DFT results

With GW (G0W0 from r²SCAN), we obtain for Cd1 Mg3 Pb1 Se1 Te4 (space group No. 8) a calculated smallest valence-to-conduction band gap at the same k-point of 2.658 eV.
With WC, we obtain for K1 Se2 V1 (space group No. 194) a calculated smallest valence-to-conduction band gap at the same k-point of 0.599 eV.